Cr5Ir [P4/mmm]; DFT (r2SCAN); magnetic moment at the Ir site: 0.15 Bohr magnetons
cubic ScZrNiRu [F-43m, cubic]; DFT (r2SCAN); per-atom electron population of the occupied Ru(4d) states: 7.5; normalized first moment of the occupied Ru 4d projected density of states about EF: -2.55 eV
monoclinic HgV4Cl8 [C2/m, monoclinic]; r2SCAN+U; effective mass of electrons: 8.10 m₀
monoclinic MgNb2Rh3Sb3 [Cc, monoclinic]; DFT (r2SCAN); me*[010]: 0.61 m₀; electron effective mass along a direction 10° from [101]: 0.66 m₀; electron effective mass along a direction 10° from [10−1]: 1.0 m₀
monoclinic FrHBr2 [C2/c, monoclinic]; hybrid DFT (HSE06); calculated direct band gap: 5.58 eV; calculated band gap with SOC: 5.41 eV; calculated direct gap Eg,dir with spin-orbit coupling included: 5.41 eV
monoclinic PtTe2Br [C2/m, monoclinic]; r2SCAN+rVV10; ρλ product along the least favorable axis: 26.0 ×10⁻¹⁶ Ω m²
CaAu2BiSb [P21/m]; r2SCAN+rVV10; partial DOS of Ca 3d states at EF per eV and Ca atom: 0.091; partial DOS of Au 5d states at EF per eV and Au atom: 0.043; partial DOS of Bi 6s states at EF per eV and Bi atom: 0.034; partial DOS of Bi 6p states at EF per eV and Bi atom: 0.32; partial DOS of Sb 5s states at EF per eV and Sb atom: 0.012; partial DOS of Sb 5p states at EF per eV and Sb atom: 0.18
monoclinic Ca2MgGa3 [Cm, monoclinic]; DFT (r2SCAN); Ga–Ga nearest-neighbor distance: 2.60 angstrom; minimum Mg–Ga interatomic distance: 2.70 angstrom; minimum Ca–Ga interatomic distance: 3.12 angstrom
orthorhombic Ni2CrS4 [Imma, orthorhombic]; hybrid DFT (HSE06); calculated electronic band gap: 0.00 eV
hexagonal ordered Ba0.5Sr0.5Sn3 [P-6m2, hexagonal]; DFT (r2SCAN); formation enthalpy: -0.43 eV/atom
tetragonal CaLaBi [I4/mmm, tetragonal]; r2SCAN+rVV10; average interband ε₂ between 800 and 2500 nm: 12
Nb4WMo5 [P4/mmm]; DFT (r2SCAN); per-atom electron population of the occupied Nb(4d) states: 4.1; normalized first moment of the occupied Nb 4d projected density of states about EF: -2.18 eV; per-atom electron population of the occupied W(5d) states: 4.8; normalized first moment of the occupied W 5d projected density of states about EF: -2.74 eV; per-atom electron population of the occupied Mo(4d) states: 5.2; normalized first moment of the occupied Mo 4d projected density of states about EF: -2.19 eV
Hf4GeP [P4/mcc]; DFT (r2SCAN); electronic density of states at the Fermi level N(EF): 0.32 per eV per atom
tetragonal Zr3Ru2 [P4/mmm, tetragonal]; DFT (r2SCAN); average interband ε₂ between 800 and 2500 nm: 43
hexagonal BaAs [P-62m, hexagonal]; r2SCAN+rVV10 shifted to the HSE06 gap; n(0): 2.73; clamped-ion dielectric permittivity ε(∞): 7.45; refractive index at 589 nm: 2.97; long-wavelength birefringence: 0.460; optical birefringence at 589 nm: 0.747; photon energy hν at the 1 per micron onset of direct absorption: 1.74 eV
tetragonal Pt5Zn4Ga [P4/mmm, tetragonal]; DFT (r2SCAN); spectral reflectance R(λ) at 450 nm: 48 %; spectral reflectance R(λ) at 550 nm: 54 %; spectral reflectance R(λ) at 633 nm: 59 %; spectral reflectance R(λ) at 650 nm: 59 %
orthorhombic Ba2SnSe3F2 [Pnma, orthorhombic]; r2SCAN+rVV10 shifted to the HSE06 gap; photon energy hν at the 1 per micron onset of direct absorption: 2.79 eV; calculated onset–gap separation (E_onset − E_gap): 0.02 eV; photon energy hν at the 10 per micron onset of direct absorption: 3.14 eV; coefficient of direct absorption for 589 nm light: 0.00 per μm; limiting efficiency of a 0.5-micrometre-thick solar cell based on the direct absorption spectrum: 7.2 %
monoclinic CdCo4O8 [C2/m, monoclinic]; r2SCAN+U; me*[010]: 3.6 m₀; electron effective mass at 10° from the a axis: 7.2 m₀; electron mass 10° off the ab-plane normal: 14 m₀
SrTi2As2O [P4/mmm]; DFT (r2SCAN); ρλ product along the least favorable axis: 118 ×10⁻¹⁶ Ω m²
tetragonal Y2Pt4GaSn3 [P-4m2, tetragonal]; DFT (r2SCAN); partial DOS of Y 4d states at EF per eV and Y atom: 0.75; partial DOS of Pt 5d states at EF per eV and Pt atom: 0.32; partial DOS of Ga 4s states at EF per eV and Ga atom: 0.035; partial DOS of Ga 4p states at EF per eV and Ga atom: 0.33; partial DOS of Sn 5s states at EF per eV and Sn atom: 0.030; partial DOS of Sn 5p states at EF per eV and Sn atom: 0.36
La12Y3Sc [P4/mmm]; DFT (r2SCAN); per-atom electron population of the occupied La(5d) states: 2.4; normalized first moment of the occupied La 5d projected density of states about EF: -0.96 eV; per-atom electron population of the occupied La(4f) states: 0.1; normalized first moment of the occupied La 4f projected density of states about EF: -0.65 eV; per-atom electron population of the occupied Y(4d) states: 1.7; normalized first moment of the occupied Y 4d projected density of states about EF: -0.86 eV
Fr2TlBr3 [C2/m]; r2SCAN+rVV10; per-atom electron population of the occupied Tl(6s) states: 2.0; occupied Tl 6s band centre relative to the VBM: -3.29 eV; per-atom electron population of the occupied Tl(6p) states: 0.8; per-atom electron population of the occupied Br(4p) states: 5.6; occupied Br 4p band centre relative to the VBM: -1.05 eV
tetragonal Ca4LaAu5 [P4/mmm, tetragonal]; DFT (r2SCAN); calculated band gap with SOC: 0.00 eV
trigonal cesium hexafluorostannate [P-3m1, trigonal]; DFT (r2SCAN); formation enthalpy: -3.02 eV/atom
orthorhombic Ga2MoO4(SeO3)2 [Pnma, orthorhombic]; DFT (r2SCAN); elastic modulus c44: 45.8 GPa; elastic modulus c55: 17.7 GPa; elastic modulus c66: 42.0 GPa
Ca2Ag3Al [P63/mmc]; DFT (r2SCAN); cell volume per atom: 21.5 Å³/atom
monoclinic TbUSe4 [C2/m, monoclinic]; r2SCAN+rVV10 (remark: 4f levels left out); hull distance: 72 meV per atom; crystallographic density Dx: 6.59 g/cm^3; μ_net without 4f moments: 0.00 μB per formula unit
V7Co [I4/mmm]; DFT (r2SCAN); V–V nearest-neighbor distance: 2.53 angstrom; minimum V–Co interatomic distance: 2.54 angstrom
orthorhombic La4GaBiN [Cmcm, orthorhombic]; r2SCAN+rVV10; interband part of Im ε(ω) at a photon energy of 3 eV: 10; interband part of Im ε(ω) at a photon energy of 5 eV: 8.3
tetragonal Rh5Zn2GeB2 [P4/mbm, tetragonal]; DFT (r2SCAN); per-atom electron population of the occupied Ge(4p) states: 2.8; normalized first moment of the occupied Ge 4p projected density of states about EF: -4.80 eV; per-atom electron population of the occupied B(2p) states: 2.4; normalized first moment of the occupied B 2p projected density of states about EF: -5.10 eV
Sr3AcMn2O8 [Amm2]; r2SCAN+U; partial DOS of Sr 4d states at EF per eV and Sr atom: 0.002; partial DOS of Mn 3d states at EF per eV and Mn atom: 0.17; partial DOS of Ac 6d states at EF per eV and Ac atom: 0.004; partial DOS of Ac 5f states at EF per eV and Ac atom: 0.001; partial DOS of O 2p states at EF per eV and O atom: 0.030
triclinic Cs2Se4S [P-1, triclinic]; r2SCAN+rVV10; electron effective mass along a direction 2° from [011]: 0.26 m₀; electron effective mass along a direction 10° from [110]: 1.1 m₀; electron effective mass along a direction 19° from [1−11]: 3.2 m₀